DFT results

Formula  Space group  System  Theory  Result
monoclinic Hf2CN  C2  -  GGA-PBE  computed band-gap energy 0.00 eV
Cd2SnGeS4  -  2D slab  LDA  average distance from each atom to its closest neighbor 2.603 Å; out-of-plane distance between the outermost atoms 8.154 Å; unit-cell parameter a 3.782 Å; unit-cell edge length b 3.882 Å; mean distance between the cadmium site and the 5 closest atoms 2.697 Å
rhombohedral HfZrTiTe6  R3  -  PBE+D3(BJ)  formation enthalpy -0.79 eV atom⁻¹
rhombohedral ordered Ge0.125Si0.875  R3m  +2% isotropic strain within the (0001) plane  Tersoff (force field)  E_strain 10.35 meV/atom; mean in-plane normal stress in the tension-positive convention 3.978 GPa
GaY2N3  P3m1  -  GGA-PBEsol  unit-cell parameter a 3.536 Å; c-axis lattice parameter 8.710 Å; density 5.099 g/cm³; average distance from each atom to its closest neighbor 2.098 Å
SiGe7  Pmm2  +0.5% biaxial strain in the (001) plane  GFN1-xTB (tight binding)  volume 24.2 A^3/atom
monoclinic FeNi3B4  Cm  -  r²SCAN  net magnetization 0.17 μB/atom
monoclinic PbS2O5  P21/c  +1% isotropic strain within the (001) plane  TPSS  hole effective mass m_h* harmonically averaged over directions 1.607 mₑ